First-principles data

Within transition-state theory on ωB97M-V//r2SCAN+rVV10, H2 adsorbed on a-Si3N4 with 4.3 NH2 and 4.3 NH groups per nm² after chemisorption of Mo(cht)(CO)3 as Mo(cht)(CO)2* with loss of CO (1.16 nm² cell, gas at 10 Pa) (remark: not checked against measurements; one patch of a glass that a learned potential made; the slab has a lower form) is found to have a log10 of the fractional coverage of physisorbed or chemisorbed intact molecules in equilibrium with the gas at 250 °C, not counting reactions of -7.9.
MoO2Cl2 adsorbed on a full inhibitor layer of iodoethane (bound by EtI + H* → C2H5* + HI; 4.5 per nm²), less one molecule per cell, on amorphous Al2O3 with 7.2 OH per nm² (1.11 nm² cell, gas at 10 Pa) was studied in transition-state theory on optB88-vdW//r2SCAN+rVV10 (remark: not checked against measurements; one patch of a glass that a learned potential made; the slab has a lower form; with estimated vibrations), where its log10 of the fractional coverage of physisorbed or chemisorbed intact molecules in equilibrium with the gas at 400 °C, not counting reactions equals -5.8.
Bis(ethylcyclopentadienyl)ruthenium adsorbed on a full inhibitor layer of 3-hexyne (bound by hexyne → C6H9* + ½ H2; 2.7 per nm²), less one molecule per cell, on bare Cu(111) surface (1.48 nm² cell, gas at 10 Pa) was studied in transition-state theory on r2SCAN+rVV10 (remark: not checked against measurements; with estimated vibrations), where its log10 of the fractional coverage of physisorbed or chemisorbed intact molecules in equilibrium with the gas at 250 °C, not counting reactions equals -5.2.
Within transition-state theory on r2SCAN+rVV10, RuO4 adsorbed on a full inhibitor layer of pyrrole (bound by pyrrole → C4H4N* + ½ H2; 3.9 per nm²) on clean TiN (100) facet (1.78 nm² cell, gas at 10 Pa) (remark: not checked against measurements; the inhibitors move aside, over an unknown barrier; with estimated vibrations) is found to have a log10 of the fractional coverage of physisorbed or chemisorbed intact molecules in equilibrium with the gas at 250 °C, not counting reactions of 0.0.
H2 adsorbed on a full inhibitor layer of trimethoxy(phenyl)silane (bound by SiPh(OMe)3 + H* → SiC8H11O2* + CH4O; 2.1 per nm²) on a-SiO2 slab with 4.1 surface OH per nm² (1.45 nm² cell, gas at 10 Pa) was studied in transition-state theory on optB88-vdW//r2SCAN+rVV10 (remark: r2SCAN+rVV10 missed its lab check on layers' densities and losses; one patch of a glass that a learned potential made; the slab has a lower form), where its log10 of the fractional coverage of physisorbed or chemisorbed intact molecules in equilibrium with the gas at 250 °C, not counting reactions equals -7.0.
Within transition-state theory on r2SCAN+rVV10, Mo(CO)6 adsorbed on a full inhibitor layer of CF3COOH (bound by CF3COOH → C2OF3* + O* + ½ H2; 3.4 per nm²) on bare W(110) surface (1.48 nm² cell, gas at 10 Pa) (remark: not checked against measurements; with estimated vibrations) is found to have a log10 of the fractional coverage of physisorbed or chemisorbed intact molecules in equilibrium with the gas at 250 °C, not counting reactions of -10.1.
Within transition-state theory on rev-vdW-DF2//r2SCAN+rVV10, MoCl5 adsorbed on a full inhibitor layer of bis(dimethylamino)dimethylsilane (bound by SiMe2(NMe2)2 → SiC6H17N2* + ½ H2; 1.2 per nm²) on bare Pt(111) surface (1.67 nm² cell, gas at 10 Pa) (remark: not checked against measurements; its electronic state is in doubt; with estimated vibrations) is found to have a log10 of the fractional coverage of physisorbed or chemisorbed intact molecules in equilibrium with the gas at 400 °C, not counting reactions of 0.0.
Aniline adsorbed on bare tetragonal W2N(001), of the β-Mo2N type (1.46 nm² cell, gas at 10 Pa) was studied in transition-state theory on rev-vdW-DF2//r2SCAN+rVV10 (remark: not checked against measurements; its electronic state is in doubt; the slab has a lower form), where its log10 of the fractional coverage of physisorbed or chemisorbed intact molecules in equilibrium with the gas at 250 °C, not counting reactions equals 0.0.
Tetrakis(dimethylamido)hafnium adsorbed on a full inhibitor layer of aniline (bound by aniline + OH* → C6H6N* + H2O; 4.2 per nm²), less one molecule per cell, on a-HfO2 slab with 6.7 surface OH per nm² (1.19 nm² cell, gas at 10 Pa) was studied in transition-state theory on optB88-vdW//r2SCAN+rVV10 (remark: not checked against measurements; one patch of a glass that a learned potential made; with estimated vibrations), where its log10 of the fractional coverage of physisorbed or chemisorbed intact molecules in equilibrium with the gas at 250 °C, not counting reactions equals -4.9.
Within transition-state theory on r2SCAN+rVV10, tricarbonyl(trimethylenemethane)ruthenium adsorbed on a full inhibitor layer of acetylacetone (enol) (bound by Hacac → C5H7O2* + ½ H2; 2.7 per nm²), less one molecule per cell, on bare Co(0001) surface (1.47 nm² cell, gas at 10 Pa) (remark: not checked against measurements; the inhibitors move aside, over an unknown barrier; with estimated vibrations) is found to have a log10 of the fractional coverage of physisorbed or chemisorbed intact molecules in equilibrium with the gas at 250 °C, not counting reactions of 0.0.
Bis(diethylamino)silane adsorbed on a full inhibitor layer of aniline (bound by aniline → C6H6N* + ½ H2; 2.6 per nm²) on bare Mo(110) surface (1.54 nm² cell, gas at 10 Pa) was studied in transition-state theory on rev-vdW-DF2//r2SCAN+rVV10 (remark: not checked against measurements; with estimated vibrations), where its log10 of the fractional coverage of physisorbed or chemisorbed intact molecules in equilibrium with the gas at 250 °C, not counting reactions equals -9.2.
MoCl5 adsorbed on a full inhibitor layer of bis(dimethylamino)dimethylsilane (bound by SiMe2(NMe2)2 + 2 H* → SiC4H13N* + C2H7N; 2.0 per nm²), less one molecule per cell, on amorphous WO3 with 4.1 × 10¹⁴ OH/cm² (model of W native oxide) (1.46 nm² cell, gas at 10 Pa) was studied in transition-state theory on rev-vdW-DF2//r2SCAN+rVV10 (remark: not checked against measurements; one patch of a glass that a learned potential made; with estimated vibrations), where its log10 of the fractional coverage of physisorbed or chemisorbed intact molecules in equilibrium with the gas at 400 °C, not counting reactions equals -2.0.
AlCl3 adsorbed on a full inhibitor layer of (dimethylamino)trimethylsilane (bound by SiMe3(NMe2) → SiC5H14N* + ½ H2; 1.9 per nm²), less one molecule per cell, on bare Ru(0001) surface (1.57 nm² cell, gas at 10 Pa) was studied in transition-state theory on rev-vdW-DF2//r2SCAN+rVV10 (remark: not checked against measurements; with estimated vibrations), where its log10 of the fractional coverage of physisorbed or chemisorbed intact molecules in equilibrium with the gas at 250 °C, not counting reactions equals 0.0.
Tricarbonyl(trimethylenemethane)ruthenium adsorbed on a full inhibitor layer of aniline (bound by aniline + OH* → C6H6N* + H2O; 2.7 per nm²) on a-TiO2 slab with 4.1 surface OH per nm² (1.46 nm² cell, gas at 10 Pa) was studied in transition-state theory on optB88-vdW//r2SCAN+rVV10 (remark: not checked against measurements; one patch of a glass that a learned potential made; with estimated vibrations), where its log10 of the fractional coverage of physisorbed or chemisorbed intact molecules in equilibrium with the gas at 250 °C, not counting reactions equals -4.0.
Aniline adsorbed on Si(100)-(2×1), with one Cl on each dimer atom (1.18 nm² cell, gas at 10 Pa) was studied in transition-state theory on HSE06-D3(BJ)//r2SCAN+rVV10 (remark: not checked against measurements), where its log10 of the fractional coverage of physisorbed or chemisorbed intact molecules in equilibrium with the gas at 250 °C, not counting reactions equals -9.0.
MoCl5 adsorbed on a full inhibitor layer of acetic acid (bound by AcOH + OH* → C2H3O2* + H2O; 5.6 per nm²), less one molecule per cell, on native copper oxide modeled as Cu2O(100) with 5.6 bridging OH nm⁻² (1.43 nm² cell, gas at 10 Pa) was studied in transition-state theory on r2SCAN+rVV10 (remark: not checked against measurements; with estimated vibrations), where its log10 of the fractional coverage of physisorbed or chemisorbed intact molecules in equilibrium with the gas at 400 °C, not counting reactions equals -0.1.
H2 adsorbed on a full inhibitor layer of butanethiol (bound by BuSH + OH* → C4H9S* + H2O; 3.1 per nm²) on a-Ta2O5 slab with 4.7 surface OH per nm² (1.27 nm² cell, gas at 10 Pa) was studied in transition-state theory on r2SCAN+rVV10 (remark: this method missed its lab check on layers' densities and losses; one patch of a glass that a learned potential made; the slab has a lower form), where its log10 of the fractional coverage of physisorbed or chemisorbed intact molecules in equilibrium with the gas at 250 °C, not counting reactions equals -8.7.